First-principles data

The reaction O-H* + SiMe3(NHSiMe3) → O-SiMe2(NHSiMe3)* + CH4 (first ligand exchange) on a-SiO2 surface with an areal OH density of 4.1 × 10¹⁴ cm⁻² (simulation cell of area 1.45 nm²) was studied in RPBE//r2SCAN+rVV10 (remark: r2SCAN+rVV10 missed its lab check on barriers; one patch of a glass that a learned potential made), where its barrier height ΔE‡ referenced to the adsorbed reactant state equals 1.48 eV, its saddle-point energy relative to the reactant asymptote equals 1.76 eV, its backward activation energy from the adsorbed product complex equals 2.56 eV and its overall activation energy (maximum energy increase from any state to any later state, including desorption) equals 1.76 eV. Within ωB97M-V//r2SCAN+rVV10, the reaction PH3 → PH2* + H* (opening one of the surface's Si-Si bonds) on Si(100)-(2×1), with one H on each dimer atom (1.18 nm² cell) (remark: r2SCAN+rVV10 missed its lab check on barriers) is found to have a transition-state energy relative to the adsorbed state of 1.81 eV and a ΔE‡ relative to the separated reactants of 1.52 eV.